First-principles data

Q: What does transition-state theory on HSE06//r²SCAN+rVV10 with r²SCAN+rVV10's prefactor give for one H atom adsorbed on clean p(2×2)-reconstructed Si(100) with asymmetric dimers (remark: the same calculation in r2SCAN+rVV10 missed its lab check on barriers; the prefactor is assumed, and may be tenfold off)?
A: The rate per path of hopping in the second easiest direction (25 °C) is 2.7e-20 s⁻¹, the rate per path of hopping in the second easiest direction (100 °C) is 1e-13 s⁻¹, the rate per path of hopping in the second easiest direction (250 °C) is 3.3e-06 s⁻¹ and the rate per path of hopping in the second easiest direction (400 °C) is 0.051 s⁻¹.

Q: What does transition-state theory on RPBE with r²SCAN+rVV10's prefactor give for a single Cu adatom on Cu(110) with 3% in-plane biaxial tension (remark: not checked against measurements)?
A: The rate per path of hopping in the second easiest direction (25 °C) is 2.4e-05 s⁻¹, the rate per path of hopping in the second easiest direction (100 °C) is 0.065 s⁻¹, the rate per path of hopping in the second easiest direction (250 °C) is 540 s⁻¹ and the rate per path of hopping in the second easiest direction (400 °C) is 79000 s⁻¹.

Task: estimate the transition-state theory on PBEsol result for an individual Pd atom on the (110) surface of Pt (remark: the same calculation in r2SCAN+rVV10 missed its lab check on barriers).
Answer: rate per path of hopping in the second easiest direction (25 °C) 1e-13 s⁻¹, rate per path of hopping in the second easiest direction (100 °C) 1.3e-08 s⁻¹, rate per path of hopping in the second easiest direction (250 °C) 0.0088 s⁻¹ and rate per path of hopping in the second easiest direction (400 °C) 15 s⁻¹

Task: estimate the transition-state theory on rev-vdW-DF2 with r²SCAN+rVV10's prefactor result for a single Au adatom on clean GaN(10-10) (remark: the same calculation in r2SCAN+rVV10 missed its lab check on barriers).
Answer: rate per path of hopping in the second easiest direction (25 °C) 28 s⁻¹, rate per path of hopping in the second easiest direction (100 °C) 4800 s⁻¹, rate per path of hopping in the second easiest direction (250 °C) 1.7e+06 s⁻¹ and rate per path of hopping in the second easiest direction (400 °C) 4.5e+07 s⁻¹

Task: estimate the transition-state theory on PBEsol result for a single Au adatom on bare α-quartz SiO2(0001), closed by siloxane bridges (remark: the same calculation in r2SCAN+rVV10 missed its lab check on barriers; the prefactor is assumed, and may be tenfold off; only a scale, as the barrier is under 3 kT).
Answer: rate per path of hopping in the second easiest direction (25 °C) 3.5e+12 s⁻¹, rate per path of hopping in the second easiest direction (100 °C) 4.9e+12 s⁻¹, rate per path of hopping in the second easiest direction (250 °C) 7.8e+12 s⁻¹ and rate per path of hopping in the second easiest direction (400 °C) 1.1e+13 s⁻¹

Q: What does transition-state theory on r²SCAN+rVV10 give for one Si adatom on a bare (010)-oriented NiSi surface (Pnma cell with its shortest axis along b) (remark: this method missed its lab check on barriers; the thin slab distorts; the surface is metastable, as it has a lower form)?
A: The rate per path of hopping in the second easiest direction (25 °C) is 1.9e-10 s⁻¹, the rate per path of hopping in the second easiest direction (100 °C) is 6.5e-06 s⁻¹, the rate per path of hopping in the second easiest direction (250 °C) is 1.0 s⁻¹ and the rate per path of hopping in the second easiest direction (400 °C) is 760 s⁻¹.

Task: estimate the transition-state theory on HSE06//r²SCAN+rVV10 with r²SCAN+rVV10's prefactor result for a single F adatom on clean AlN(10-10) (remark: the same calculation in r2SCAN+rVV10 missed its lab check on barriers).
Answer: rate per path of hopping in the second easiest direction (25 °C) 2.6e-41 s⁻¹, rate per path of hopping in the second easiest direction (100 °C) 1.9e-30 s⁻¹, rate per path of hopping in the second easiest direction (250 °C) 4.5e-18 s⁻¹ and rate per path of hopping in the second easiest direction (400 °C) 3.3e-11 s⁻¹

Task: estimate the transition-state theory on RPBE with PBEsol's prefactor result for an individual Cu atom on the (110) surface of Rh (remark: the same calculation in r2SCAN+rVV10 missed its lab check on barriers).
Answer: rate per path of hopping in the second easiest direction (25 °C) 3.1e-05 s⁻¹, rate per path of hopping in the second easiest direction (100 °C) 0.082 s⁻¹, rate per path of hopping in the second easiest direction (250 °C) 670 s⁻¹ and rate per path of hopping in the second easiest direction (400 °C) 98000 s⁻¹

Task: estimate the transition-state theory on PBEsol result for an individual Cu atom on the (100) surface of Mo (remark: the same calculation in r2SCAN+rVV10 missed its lab check on barriers).
Answer: rate per path of hopping in the second easiest direction (25 °C) 0.0061 s⁻¹, rate per path of hopping in the second easiest direction (100 °C) 6.0 s⁻¹, rate per path of hopping in the second easiest direction (250 °C) 15000 s⁻¹ and rate per path of hopping in the second easiest direction (400 °C) 1.2e+06 s⁻¹

Q: What does transition-state theory on r²SCAN+rVV10 give for a single Al adatom on Al(110) (remark: this method missed its lab check on barriers)?
A: The rate per path of hopping in the second easiest direction (25 °C) is 8.5e-05 s⁻¹, the rate per path of hopping in the second easiest direction (100 °C) is 0.19 s⁻¹, the rate per path of hopping in the second easiest direction (250 °C) is 1300 s⁻¹ and the rate per path of hopping in the second easiest direction (400 °C) is 170000 s⁻¹.

Q: What does transition-state theory on r²SCAN+rVV10 with rev-vdW-DF2's prefactor give for Au/W2N(001) (single adatom, clean surface, tetragonal β-Mo2N structure type) (remark: this method missed its lab check on barriers; the slab's magnetism may be an artefact; the surface is metastable, as it has a lower form)?
A: The rate per path of hopping in the second easiest direction (25 °C) is 0.012 s⁻¹, the rate per path of hopping in the second easiest direction (100 °C) is 9.3 s⁻¹, the rate per path of hopping in the second easiest direction (250 °C) is 18000 s⁻¹ and the rate per path of hopping in the second easiest direction (400 °C) is 1.2e+06 s⁻¹.

Task: estimate the transition-state theory on r²SCAN+rVV10 result for a single Ge adatom on bare Ge(100), with buckled dimers (p(2×2)) (remark: this method missed its lab check on barriers; a lower route may have been missed; the prefactor is assumed, and may be tenfold off).
Answer: rate per path of hopping in the second easiest direction (25 °C) 7.2e-06 s⁻¹, rate per path of hopping in the second easiest direction (100 °C) 0.036 s⁻¹, rate per path of hopping in the second easiest direction (250 °C) 660 s⁻¹ and rate per path of hopping in the second easiest direction (400 °C) 160000 s⁻¹